{"formula": "BaCu7HgIn7O16", "sg": "C2/m", "xc": "HSE06 hybrid DFT", "magnetic moment [μB/atom]": 0.00}
{"formula": "Sc7MoBr12", "sg": "R-3", "xc": "r2SCAN+rVV10", "remark": "the magnetic order is undecided", "magnetic moment [μB/atom]": 0.00}
{"formula": "orthorhombic Cu2ZnSiSe4", "xc": "HSE06 hybrid DFT", "magnetic moment [μB/atom]": 0.00}
{"formula": "pyrochlore TlNbO3", "xc": "DFT (PBEsol)", "magnetic moment [μB/atom]": 0.00}